AgLaPtAu (space group R3m) / vdW-DF-C09 / electronic density of states near the Fermi level (within about 0.2 eV) 0.350 states/eV per atom / mean magnitude of the group velocity on the Fermi surface 6.210 10⁵ m/s
InAl3N2As2 (space group Cm) / optB88-vdW / electronic density of states near the Fermi level (within about 0.2 eV) 0.111 states/eV per atom
LaRhP (space group I41md), uniaxial [110] strain of -1.6% / optB88-vdW / electronic density of states near the Fermi level (within about 0.2 eV) 0.547 states/eV per atom / strain energy per atom 1.796 meV/atom / uniaxial tensile stress (negative in compression) -1.843 GPa
MnP-type PdSi (space group Pnma), under biaxial strain of -3% in the (001) plane, other dimensions fixed / TM / electronic density of states near the Fermi level (within about 0.2 eV) 0.289 states/eV per atom / strain energy per atom 33.79 meV/atom / mean biaxial stress (tension positive) -13.36 GPa
Zr3PtRh2Zn3 (space group P-62m), same cell size and shape as Zr3PtNi2Zn3 / HSE06 hybrid DFT / electronic density of states near the Fermi level (within about 0.2 eV) 0.536 states/eV per atom
Zr3SSeTe4 (space group P3m1), ε_biax = -2% in the (0001) plane / HSE03+SOC / electronic density of states near the Fermi level (within about 0.2 eV) 0.191 states/eV per atom
La2PtSe (space group R-3m) / SOGGA / electronic density of states near the Fermi level (within about 0.2 eV) 0.638 states/eV per atom
MgSc2Zr (space group P4/mmm) / vdW-DF3-opt2 / electronic density of states near the Fermi level (within about 0.2 eV) 1.166 states/eV per atom / mean magnitude of the group velocity on the Fermi surface 2.207 10⁵ m/s
ZrPdAgSn (space group F-43m) / AM05 / electronic density of states near the Fermi level (within about 0.2 eV) 0.377 states/eV per atom / mean magnitude of the group velocity on the Fermi surface 6.169 10⁵ m/s
Co2Ni3Ag (space group P4/mmm), ε_biax = +0.75% in the (001) plane / HSE06 hybrid DFT / electronic density of states near the Fermi level (within about 0.2 eV) 0.304 states/eV per atom / spin polarisation near the Fermi level -24.83 % / largest atomic spin magnetic moment 2.012 μ_B / mean biaxial stress (tension positive) -1.548 GPa
MgSc4Zr (space group P4/mmm) / HSE12s / electronic density of states near the Fermi level (within about 0.2 eV) 1.210 states/eV per atom
Au5Pb (space group R32) / r2SCAN meta-GGA / electronic density of states near the Fermi level (within about 0.2 eV) 0.279 states/eV per atom
ZrTi2Te6 (space group P-31m) / DFT-LDA / electronic density of states near the Fermi level (within about 0.2 eV) 0.455 states/eV per atom
Sc3GaP4 (space group Pm) / r2SCAN meta-GGA / electronic density of states near the Fermi level (within about 0.2 eV) 0.058 states/eV per atom
CuZrSe2 (space group P-3m1) / r2SCAN meta-GGA / electronic density of states near the Fermi level (within about 0.2 eV) 0.421 states/eV per atom / mean magnitude of the group velocity on the Fermi surface 5.214 10⁵ m/s / Drude plasma energy ħω_p averaged over directions 4.153 eV / Drude plasma frequency for light polarized in the basal plane 4.944 eV / ħω_p,c 1.694 eV / ρ × λ (directional average) 16.18 10⁻¹⁶ Ω m²
ScCd2 (space group P6/mmm) / HSE06 hybrid DFT / electronic density of states near the Fermi level (within about 0.2 eV) 0.601 states/eV per atom / mean magnitude of the group velocity on the Fermi surface 5.894 10⁵ m/s